Calculated properties

A Zr atom (bonded to 6 O at 1.97 to 2.38 Å; 2.8 Å into the amorphous ZrO2 from the interface) in a stack of a-ZrO2 on a-SiO2 was studied in r2SCAN ΔSCF on HSE06 geometries (remark: atoms' shifts narrowly missed their lab check; one small model of the interface), where its core-level Zr 3d binding-energy shift (relative to the mean line inside the amorphous ZrO2) equals 0.20 eV. Within PBE0-D3(BJ)//ωB97X-D3(BJ), the dissociative attachment process e + NbH2 → H⁻ + NbH in the gas phase (remark: not checked against measurements) is found to have a thermochemical threshold energy at 0 K of 1.99 eV. Within r2SCAN + SOC + Boltzmann transport with a constant mean free path, BaIr2B2 (I4/mmm, tetragonal) (r2SCAN-relaxed structure) (remark: the same calculation in r2SCAN missed its lab check) is found to have an apparent carrier density from the size of the mean Hall coefficient at 295 K of 4.20 ×10²² cm⁻³ and a Hall mobility at 295 K per nm of mean free path of 0.521 cm²/(V s). The reaction O-H* + Ru(acac)2(CO)2 → O-Ru(acac)(CO)2* + Hacac (Ru(acac)2(CO)2 = bis(acetylacetonato)dicarbonylruthenium) at a full inhibitor layer of (dimethylamino)trimethylsilane (bound by SiMe3(NMe2) + H* → SiC3H9* + C2H7N; 0.7 per nm²) on methylated amorphous SiO2 with 2.8 Si-CH3/nm² and 1.4 OH/nm² (model of SiOCH) (surface cell area 1.45 nm², p = 10 Pa) was studied in transition-state theory on HSE06-D3(BJ)//r2SCAN+rVV10 (remark: not checked against measurements; one patch of a glass that a learned potential made; the slab may have a lower form; with estimated vibrations), where its Arrhenius activation energy of desorption of the gaseous product (250 °C) equals 1.07 eV and its log10 of the rate constant of desorption of the gaseous product in s⁻¹ (250 °C) equals 8.6. 4-atom W cluster on a free-standing MoS2 monolayer with 1/16 of the top-layer S atoms removed (minimum-energy configuration found, non-reacted with the surface) was studied in GGA-PBEsol (remark: the same calculation in r2SCAN+rVV10 missed its lab check; each separated part has a vacancy of its own; rests on an intact structure that is metastable against reacting with the surface), where its binding energy per atom against isolated adatoms (positive if bound) equals 0.74 eV, its energy to detach one atom as an isolated adatom equals 1.39 eV and its energy to split into adsorbed clusters of 2 and 2 atoms equals 1.56 eV. Within PBEsol on r2SCAN+rVV10 geometries, perovskite SrTiO3 with 1 La for Sr and 1 Al for Ti in 4 formula units (lowest arrangement found, (111) film at 0% biaxial strain, space group P1, pseudocubic axes a ≤ b ≤ c) (remark: not checked against measurements; for one orientation of the dopants) is found to have a mean Born effective charge of Ti along a of 6.35 e, a mean Born effective charge of Ti along b of 6.61 e, a mean Born effective charge of Ti along c of 6.46 e, a mean Born effective charge of Al along a of 3.92 e, a mean Born effective charge of Al along b of 3.85 e and a mean Born effective charge of Al along c of 3.98 e. Within rev-vdW-DF2, the SiBrI adsorbate on a Sc/Si-terminated ScSi(010) slab (bulk axes c < a < b) (remark: some starts fell apart, so it may be short-lived) is found to have a shortest bond from adsorbate Si to surface Si of 2.60 Å, a shortest bond from adsorbate Si to surface Sc of 2.73 Å, a shortest bond from adsorbate I to surface Sc of 3.02 Å, a Br-Si bond length within the adsorbate of 2.38 Å and a Si-I bond length within the adsorbate of 2.83 Å. the elementary step SiCl3N(CH3)2* → N(CH3)2* + SiCl3* over the Si termination of hexagonal MoSi2(10-11) was studied in harmonic transition-state theory on RPBE//rev-vdW-DF2, where its log10 of the backward rate constant in s⁻¹ (300 °C, per site at unit coverages) equals -3.8 and its log10 of the reaction probability per collision from the gas (300 °C) equals -23.6.